First-principles data

Compound; Symmetry; Functional; Result
AuLa4Br5; C2/m; DFT-HSE06; calculated band gap 0.00 eV
IrMgB; P-6m2; DFT-r2SCAN; "interband ε2 (3 eV) 15; interband ε2 (5 eV) 7.3"
NpIn2TlCl6; C2/m; r2SCAN+U; net magnetic moment 0.40 μB per atom
Np3SrBa2N8; R3m; DFT-r2SCAN; net magnetic moment 0.07 μB per atom